AlLuPd (Pnma, orthorhombic) (uniaxially strained by +3% along [001]) was studied in DFT-r2SCAN, where its unit-cell parameter a equals 6.685 angstrom, its lattice constant b equals 4.315 angstrom, its c equals 7.901 angstrom, its D_calc equals 8.987 g cm⁻³, its average nearest-neighbor distance ⟨dNN⟩ equals 2.665 angstrom and its shortest center-to-vertex distance in the Pd coordination polyhedron equals 2.573 angstrom. Hf6O2TiZr (P4/mmm, tetragonal) was studied in PBEsol+DMFT, where its largest screened d-shell local moment in the paramagnetic phase equals 0.182 Bohr magnetons, its highest instantaneous on-site magnetic moment of the d electrons equals 1.625 Bohr magnetons and its quasiparticle mass enhancement factor m*/mb equals 1.056. copper carbodiimide (R-3m, rhombohedral) (-4.5% [0001] uniaxial strain, lateral dimensions fixed) was studied in MACE-MPA-0 (machine-learned potential), where its elastic strain energy equals 20.23 meV/atom and its uniaxial stress σ (positive in tension) equals -14.94 GPa. Within DFT-HSE06, CsF6KTe (P312, trigonal) is found to have a unit-cell parameter a of 6.549 angstrom, a c of 5.893 angstrom, a D_calc of 3.138 g cm⁻³, an average nearest-neighbor distance ⟨dNN⟩ of 2.250 angstrom, a shortest center-to-vertex distance in the K coordination polyhedron of 2.666 angstrom and a largest K–ligand distance in the first coordination shell of 2.666 angstrom.